With RPBE at r²SCAN's lattice, we obtain for interstitial O next to a H interstitial defect in α-quartz SiO$_2$ (charge +1, C1 symmetry) a distance H···O (to the nearest acceptor that the defect's H faces) of 1.639 Å and a bond length O-H (at the defect) of 1.007 Å.

Calculations on a H interstitial defect next to a Sn-on-Zn substitution in wurtzite ZnO (charge +1, Cs symmetry, atom: the defect's H, with 1 O as neighbours) with r2SCAN yield a distance H···O (to the nearest acceptor that the O-H faces) of 2.09 Å, a distance O···O (to the nearest acceptor that the O-H faces) of 2.65 Å and an angle O-H···O (to the nearest acceptor that the O-H faces) of 115 degrees.